Simulation summary

- gaseous CCl3I, name: trichloroiodomethane: PBE0-D3(BJ)//ωB97X-D3(BJ) (remark: not checked against measurements) adiabatic ionisation energy (cation relaxes to weakly associated fragments) 9.33 eV, electron affinity (vertical) 0.77 eV, adiabatic EA 1.86 eV, first VDE of the corresponding monoanion 2.78 eV
- gas-phase dissociative electron attachment e⁻ + GaMe2(iPr) → GaMe(iPr)⁻ + CH3: r²SCAN-D4//ωB97X-D3(BJ) (remark: not checked against measurements) thermochemical threshold at 0 K 1.97 eV
- C (space group Fd-3m), Na on C's site, charge +1, 2 unpaired electrons, no free-carrier scattering, 1e20 defects/cm³: HSE06 (partly with r²SCAN force constants) + T-matrix and Boltzmann transport (remark: the same calculation in r2SCAN missed its lab check on dopants that give free carriers; leaves out scattering by the defect's spin or reorientation; rough, as its spin state depends on the k-points) relative lowering of the 300 K lattice thermal conductivity 76 %, thermal resistivity increment ΔW (300 K) 1.2 m K/kW
- enargite-type Cu3SbS4, r2SCAN-relaxed structure, c < b < a: PBEsol + Boltzmann transport with a constant relaxation time (remark: the same calculation in r2SCAN missed its lab check on Hall coefficients for a constant mean free path; its Fermi surface is small, so slight doping could change this greatly; it has a gap, or nearly one, in some functional, so may be no metal) low-field Hall coefficient R0 for H ∥ a at T = 295 K -6.29 ×10⁻¹⁰ m³/C, ordinary Hall coefficient for B ∥ b and ωcτ ≪ 1 at 295 K (RH < 0 for electrons) -99.9 ×10⁻¹⁰ m³/C, ordinary part of the weak-field Hall coefficient at 295 K for H//c (RH < 0 if electron-like) -200 ×10⁻¹⁰ m³/C, direction-averaged ordinary low-field Hall coefficient RH at 295 K (negative for electrons) -102 ×10⁻¹⁰ m³/C
- polar o-ZrO2 with 3.12% of the cations replaced by Mg and 1.56% of the O sites left vacant as compensation, epitaxial constraint: polar phase (111), biaxial strain +1%, orientation of lowest energy for this phase, 1 SQS, Zr31MgO63: r²SCAN+rVV10 V/N_cation 34.30 Å^3, mean of the two in-plane normal stresses (positive in tension) 3.5 GPa
- 2H-phase WSe2 (P63/mmc) with 4.17% Nb-for-W substitution (dopant concentration 6.7×10²⁰ cm⁻³), neutral dopants periodically arranged in the layered bulk, cell fixed to the undoped r2SCAN+rVV10 one, spin-orbit interaction omitted: TASK on r²SCAN+rVV10 geometries (remark: the same calculation in HSE06 missed its lab check) hole optical mass from rigid-band filling of the pure host to the same carrier concentration 0.816 mₑ, unscreened free-carrier plasma energy from rigid emptying of the undoped host's valence bands to the same hole concentration 1.07 eV
- Cl/W(110) (bcc) with one Cl adatom per cell, simulation cell covering 114 Å² of surface: LAK + Boltzmann transport (remark: the same calculation in r2SCAN missed its lab check) diffuse scattering fraction 1 - p (0 for specular scattering) 0.142, thickness-normalized surface resistivity contribution, Δρ·t per surface, thick film, current-direction average 2.32 μΩ cm nm, surface-scattering contribution to the resistivity–thickness product per surface, thick-film limit, current along [001] 2.66 μΩ cm nm, surface-scattering contribution to the resistivity–thickness product per surface, thick-film limit, current along [1-10] 1.98 μΩ cm nm, diffuse-scattering cross-section of a single defect 12.9 Å², ρt (defective) − ρt (clean), scaled to an areal defect density of 1 nm⁻² 2.11 μΩ cm nm
- A15 Ta3Sn, r2SCAN-relaxed structure: PBEsol + Boltzmann transport with a constant mean free path (remark: the same calculation in r2SCAN missed its lab check) ordinary RH at 295 K (low-field limit, negative if electron-like) 2.98 ×10⁻¹⁰ m³/C
- Al(C2H5)2Cp adsorbed on Al-terminated γ-TiAl(110): r²SCAN+rVV10//rev-vdW-DF2 (remark: the same calculation in rev-vdW-DF2 missed its lab check on binding energies; some starts fell apart, so it may be short-lived; the slab's lower magnetic state isn't used) adsorption free energy in the harmonic approximation at 200 °C and 10 Pa 0.19 eV, adsorption free energy in the harmonic approximation at 300 °C and 10 Pa 0.50 eV, adsorption free energy in the harmonic approximation at 400 °C and 10 Pa 0.80 eV
- surface reaction Ru(C2H5)(CO)_ads → Ru(C2H5)_ads + CO_ads over Ru(0001): RPBE//rev-vdW-DF2 reaction barrier measured from the adsorbed reactant 0.26 eV
- H3O⁺-promoted hydrolysis of the Si–Cl bond of Si(OH)3-Cl in aqueous acid, 3 additional explicit H₂O, etchant at 1 mol L⁻¹, associative reaction path: LC-ωPBE-D3(BJ)/SMD//B3LYP-D4 (remark: this method missed its lab check; the change with temperature is unreliable; probably too high, as the hydronium must stay beside the bond) log10 of the Eyring rate constant per bond (s⁻¹) at 80 °C and 1 M etchant 0.7, log10 of the Eyring rate constant per bond (s⁻¹) at 160 °C and 1 M etchant 1.0
- amorphous MoO3 with 4.1 OH per nm² (a model of molybdenum's native oxide), reaction MoCl5 → MoCl4* + Cl* at a full inhibitor layer of aniline (bound by aniline + OH* → C6H6N* + H2O; 2.7 per nm²), 1.46 nm² cell, gas at 10 Pa: transition-state theory on optB88-vdW//r²SCAN+rVV10 (remark: not checked against measurements; a structure isn't fully relaxed; from a constrained structure, not a true saddle; one patch of a glass that a learned potential made; with estimated vibrations) log10 of the forward rate constant from the adsorbed state (s⁻¹) at 400 °C 10.3